cubic N8 Si1 Ti7 in Fm-3m by r2SCAN -> highest phonon energy 81 meV
Zn2TeSe in P-4m2, holes by PBEsol on HSE06 bands with spin–orbit coupling -> highest phonon energy 29 meV
tetragonal Ta (tantalum) in P-42_1m by r2SCAN -> highest phonon energy 29 meV
Pd5HgAs in P4/mmm by PBEsol with spin–orbit coupling -> highest phonon energy 32 meV
orthorhombic intermetallic Y3Pd5 in Cmcm by r2SCAN -> highest phonon energy 23 meV
tetragonal intermetallic Sc2RuAg in P4/mmm by r2SCAN -> highest phonon energy 36 meV
GaAl3As4 in P-43m, holes by PBEsol on HSE06 bands with spin–orbit coupling -> highest phonon energy 48 meV
tetragonal BaIr2GaAs (barium iridium gallium arsenide) in I4mm by PBEsol with spin–orbit coupling -> highest phonon energy 31 meV